## elementary step HI* + O* → OH* + I* on Ni2Al3(10-11) with Al termination
rev-vdW-DF2 results
d_TS(I-H), breaking bond: 1.73 angstrom
H-O bond length in the transition state (forming bond): 1.57 angstrom
imaginary frequency of the transition state (magnitude, rigid slab): 123 1/cm
net adsorbate charge at the transition state from Bader analysis: -1.78 e
ZPE(TS) − ZPE(reactant state): -0.01 eV

## elementary step HI* → H* + I* over the Si-terminated (021) surface of ZrSi2 (cell axes c < a < b)
rev-vdW-DF2 results
remark: the saddle is mainly another motion than the bond's breaking
d_TS(I-H), breaking bond: 1.71 angstrom
imaginary frequency of the transition state (magnitude, rigid slab): 370 1/cm
net adsorbate charge at the transition state from Bader analysis: -0.05 e
ZPE(TS) − ZPE(reactant state): -0.04 eV